crystal & symmetry & system & method & remark & Pb 4f core-level shift with respect to Pb_Ga in the +1 charge state [eV] \\
\hline
wurtzite GaN & P63mc & Pb on Ga's site, charge -1, atom: Pb with 4 N at 2.33 to 2.41 Å, part of the defect & PBEsol ΔSCF on r2SCAN geometries & such values missed their lab check, which had only other elements; the frozen core may make Pb's shifts too large & -2.12 \\